DFT results

crystal & space group & system & functional & remark & result & measured \\
\hline
In2Te3 & Cc & - & HSE06 hybrid DFT & - & calculated band gap 1.35 eV & In2Te3 (sphalerite, F-43m): band gap 1.04 eV \\
Rb2SrSn4 & P63mc & no spin & DFT (PBE) & - & density 4.45 g/cm³; cohesive energy 2.60 eV/atom & - \\
BaSrSb & I4/mmm, tetragonal & - & r2SCAN+rVV10 & - & net magnetic moment 0.00 μB/atom & - \\
ZnNiF₅ & C2, monoclinic & - & r2SCAN+U & - & largest atomic moment 1.70 μB; magnetisation 0.15 T; lead of parallel spins over the best other order 1 meV per magnetic atom & - \\
triclinic SmBO₃ & - & - & DFT (PBE) & 4f levels left out & calculated band gap 5.19 eV & - \\
CsRbV₂F₆ & P6̄m2, hexagonal & - & r2SCAN meta-GGA & - & largest atomic moment 2.15 μB; magnetisation 0.00 T; lead of parallel spins over the best other order -171 meV per magnetic atom & - \\
TlAgSe & P6̄2m, hexagonal & - & r2SCAN+rVV10 & - & shear modulus 15 GPa; Young's modulus 42 GPa & - \\
Fe4Se3Br2 & P4 & - & r2SCAN+rVV10 & - & largest atomic moment 3.22 μB; magnetisation 0.00 T; lead of parallel spins over the best other order -188 meV per magnetic atom & - \\